Computed values

Sc5HfN6 (C2/m), Mo substituting for Sc (site 1 of 3), 1 in 15
functional: r2SCAN
lattice constant a: 5.490 Å
lattice constant b: 9.528 Å
lattice constant c: 5.493 Å
mean distance from the doped site to its 6 nearest neighbours: 2.270 Å
change in volume per atom: -0.872 %

monoclinic In2Al5As5Sb2 (Cm), substitutional lead on the indium site (Pb_In) (site 2 of 2), 1 in 6
functional: PBEsol
remark: doubtful
substitution energy: 1.2 eV

tetragonal Ti5SbP2 (I4/mcm), substitutional chlorine on the phosphorus site (Cl_P), 25% Cl
functional: LAK
density of states within about 0.4 eV of the Fermi level: 0.540 states/eV per atom

hexagonal Ti2CuAl3(10-10) slab (P6_3/mmc), 8.9 Å film
functional: r2SCAN
surface energy: 1.8 J/m²

monoclinic RbZnI3 (C2/m)
functional: LDA
remark: doubtful: it includes the strain energy of another functional's geometry
formation energy: -1.3 eV per atom

trigonal Ca2MgAg3(10-10) slab (P-3m1), 13.0 Å film
functional: r2SCAN+rVV10
remark: doubtful
density of states within about 0.2 eV of the Fermi level: 0.562 states/eV per atom

InBi (P4/nmm)
functional: SevenNet-l3i5 (machine-learned potential)
formation energy: 0.0 eV per atom

monoclinic In2Ti2O7(110) slab (C2/m), 5.2 Å film
functional: WC
remark: doubtful: it includes the strain energy of another functional's geometry
surface energy: 1.0 J/m²

rhombohedral InAl4P3Sb2(11-20) slab (R3m), 8.2 Å film
functional: HSE06
ionization energy: 5.5 eV

orthorhombic In3Ga5P7As (Pmm2), substitutional lead on the gallium site (Pb_Ga) (site 4 of 5), 1 in 10
functional: r2SCAN+rVV10
remark: doubtful
substitution energy: 2.0 eV

monoclinic SiS2 (P2_1/c), substitutional bismuth on the silicon site (Bi_Si), 1 in 12
functional: r2SCAN+D4
net spin moment of the cell: 1 μB
largest spin moment on one atom: 0.214 μB

cubic RuFeRhGa(110) slab (F-43m), 6.3 Å film
functional: PBEsol+DMFT
largest lasting moment of a d shell in the paramagnet: 2.809 μB
largest instantaneous moment of a d shell: 2.981 μB